Calculated properties

| crystal | space group | system | functional | result |
|---|---|---|---|---|
| Y3Sc3Al2N8 | R3m, no. 160 | -0.75% uniaxial strain along [1-100] | HSE06 | lattice constant c 62.67 Å; density 5.049 g/cm³; mean distance to the nearest neighbour 2.232 Å; shortest distance from N to its first shell of neighbours 2.139 Å; longest distance from N to its first shell of neighbours 2.361 Å; mean transverse strain 0.200 % |
| Ti2ZnN | R-3m, no. 166 | - | PET-MAD-S 1.6 (machine-learned potential) | lowest optical phonon at the zone centre (negative if imaginary) 122.8 cm⁻¹ |
| Mg4LaAl3 | P4/mmm, no. 123 | -3% biaxial strain in the (100) plane, other dimensions held | TM | computed band gap 0.00 eV |
| Sc2PdGa2 | P4/mbm, no. 127 | - | LDA | density of states within about 0.2 eV of the Fermi level 0.652 states/eV per atom |